DFT results

We ran r²SCAN on As$_2$BaCo$_8$Ge$_3$Mn$_3$ in P$\bar{4}$m2 and found that its γ (most stable face and termination) is 0.67 J/m² and its Φ (lowest-energy face, lowest-energy termination) is 1.24 eV.